Calculated properties

[r²SCAN] Ti5TaPt2 in P-4m2: partial DOS of Ti 3d states at E_F per eV and Ti atom = 0.78, partial DOS of Ta 5d states at E_F per eV and Ta atom = 0.69, partial DOS of Pt 5d states at E_F per eV and Pt atom = 0.20
[r²SCAN] CsMg4Pb2 in R-3m: reflectance at 450 nm = 62 %, reflectance at 550 nm = 58 %, reflectance at 633 nm = 54 %, reflectance at 650 nm = 54 %